Simulation summary

LDA run on TaTi3CN3 (space group P4mm) finished: N(E) within ~0.2 eV of EF = 0.405 states/eV per atom
GGA-PBEsol run on Sb2Ga2Al3As7 (space group R3m) finished: ΔHf = -0.11 eV atom⁻¹
rev-vdW-DF2 run on Sr₂PdPtBi₂ (space group Pc, #7) (remark: doubtful: it includes the strain energy of another functional's geometry) finished: ΔHf = -0.63 eV atom⁻¹
r2SCANh run on Na3SbS2Se2 (space group Fmm2) finished: calculated minimum direct band gap = 2.566 eV
r²SCAN run on aluminum (space group Fm3̄m, #225) finished: length of lattice vector a = 3.994 Å, density ρ = 2.812 g/cm^3, mean distance to the closest neighbouring atom = 2.824 Å, shortest Al nearest-neighbour distance = 2.824 Å, maximum first-shell bond length around aluminum = 2.824 Å; vs expt.: a = 4.04 Å, density = 2.7 g/cm³ (cubic, 293 K)
LDA run on ScInN2 (space group P-4m2) finished: calculated electronic band gap = 1.35 eV
SOGGA run on Pd3Cu2Ge (space group Cmmm), -2% uniaxial strain along [010] finished: N(E) within ~0.2 eV of EF = 0.257 states/eV per atom, strain energy per atom = 2.100 meV/atom, σ (uniaxial, tension positive) = -2.540 GPa
r²SCAN run on HfZrMoCu (space group P4mm) finished: N(E) within ~0.2 eV of EF = 0.853 states/eV per atom, average electron speed at the Fermi level = 3.971 10⁵ m/s, direction-averaged Drude plasma frequency = 4.933 eV, bare in-plane plasma frequency ωp,ab = 4.995 eV, ωp ∥ c = 4.805 eV, direction-averaged resistivity scaling figure of merit (ρ0λ) = 9.366 10⁻¹⁶ Ω m²
GGA-PBEsol run on La₃LuSe₄F₄ (space group Imm2, #44) finished: electron effective mass = 3.80 m_e
CAM-B3LYP run on HfSnS₄ (space group P3̄m1, #164), +1.5% biaxial strain in the (0001) plane finished: calculated electronic band gap = 4.77 eV
PBEsol+DMFT run on Sr₂Li₂CoO₂S₂ (space group I4/mmm, #139) finished: largest screened d-shell local moment in the paramagnetic phase = 2.802 μ_B, max. d-shell μ_inst = 2.848 μ_B
BLYP run on CrMo2Co6Zn3 (space group Cmmm), on the lattice of CrMo2Ir6Zn3 finished: N(E) within ~0.4 eV of EF = 1.159 states/eV per atom